{"compound": "(2×1)-reconstructed Ge(100) surface with each dimer atom capped by a single H", "system": "etch step (*Ge)2(*GeH)GeF + HF(g) + HF(g) → (*Ge)2GeF2 + *GeH2 + HF(g) (HF breaking the Ge-Ge dimer bond, with a second HF as the proton's relay), simulation box with 1.28 nm² in-plane area", "method": "r²SCAN+rVV10", "remark": "its k-points omit Γ, so the gap may be too wide", "highest occupied level of the slab (before the step, relative to vacuum) [eV]": -5.22, "lowest unoccupied level of the slab (before the step, relative to vacuum) [eV]": -3.83, "highest occupied level of the slab (after the step, with any gaseous product gone, relative to vacuum) [eV]": -5.26}
{"compound": "initially bare monoclinic ZrO2(-111), after replacing 0.8 O per nm² by 2 F each", "system": "1.33 nm² cell", "method": "HSE06//r²SCAN+rVV10", "highest occupied level of the slab (relative to vacuum) [eV]": -7.62, "lowest unoccupied level of the slab (relative to vacuum) [eV]": -2.42}
{"compound": "amorphous Al2O3 surface with an OH density of 7.2 nm⁻²", "system": "inhibitor layer of (3-aminopropyl)triethoxysilane (bound by APTES + OH* → SiC9H22NO3* + H2O), surface cell area 1.11 nm², 0.9 molecules nm⁻²", "method": "r²SCAN+rVV10", "remark": "another form of the layer is likelier; one patch of a glass that a learned potential made; some protons have moved; the slab has a lower form", "highest occupied level of the slab (relative to vacuum) [eV]": -5.80, "lowest unoccupied level of the slab (relative to vacuum) [eV]": -1.31}
{"compound": "(2×1)-reconstructed Si(100) surface with each dimer atom capped by a single Br", "system": "etch step (*Si)2(*SiBr)SiBr + H2O(g) → (*Si)2SiBr(OH) + *SiHBr (H2O breaking the Si-Si dimer bond), simulation box with 1.18 nm² in-plane area", "method": "r²SCAN+rVV10", "remark": "its k-points omit Γ, so the gap may be too wide", "highest occupied level of the slab (before the step, relative to vacuum) [eV]": -5.95, "lowest unoccupied level of the slab (before the step, relative to vacuum) [eV]": -4.47}